TiN on 2.61 nm HfO2 and 0.4 nm SiO2, oxygen plane with 2 N, contact plane with 4 Ir; PBE; threshold voltage: 0.418 V; log10 of the gate leakage current density: -6.48 A/cm²; channel sheet carrier density: 4.64 10¹²/cm²; WF_eff: 4.62 eV; interface separation work (W_sep): 4.05 J/m²